DFT results

4H-SiC, interstitial N complexed with interstitial N, 4H polytype, charge -1, spin 1/2, about C1 symmetry, nucleus: C with 4 Si at 1.83 to 1.96 Å, 2.3 Å from the atom with the most spin
functional: r2SCAN on HSE06 geometries
remark: this charge is never the stable one; in a test radical the isotropic part was over 25% off the all-electron value
isotropic HFCC for ¹³C: 82.0 MHz
b(¹³C) (where A∥ = a + 2b): 11.8 MHz